{"formula": "native oxide of tungsten, modeled as amorphous WO3 with 4.1 OH per nm²", "case": "reaction Mo(MeCp)(CO)2(NO) → Mo(CO)2(NO)* + MeCp* (Mo(MeCp)(CO)2(NO) = dicarbonyl(methylcyclopentadienyl)(nitrosyl)molybdenum), 1.46 nm² supercell, gas pressure 10 Pa", "xc": "transition-state theory on optB88-vdW//r²SCAN+rVV10", "remark": "r2SCAN+rVV10 missed its lab check on sticking probabilities; from a constrained structure, not a true saddle; one patch of a glass that a learned potential made; with estimated vibrations", "log10 of the rate constant of the reaction from the adsorbed state in s⁻¹ (250 °C)": 0.1}
{"formula": "clean (110) facet of W", "case": "reaction AlMe3 → C3H8Al* + H* (by C-H scission; AlMe3 = trimethylaluminium) at a full inhibitor layer of bis(dimethylamino)dimethylsilane (bound by SiMe2(NMe2)2 → SiC4H12N* + C2H6N*; 1.3 per nm²), 1.48 nm² supercell, gas pressure 10 Pa", "xc": "transition-state theory on rev-vdW-DF2//r²SCAN+rVV10", "remark": "not checked against measurements; a higher saddle may lie on the way; from a constrained structure, not a true saddle; the top may be a constrained point on the way into the layer; with estimated vibrations", "log10 of the rate constant of the reaction from the adsorbed state in s⁻¹ (250 °C)": 3.5}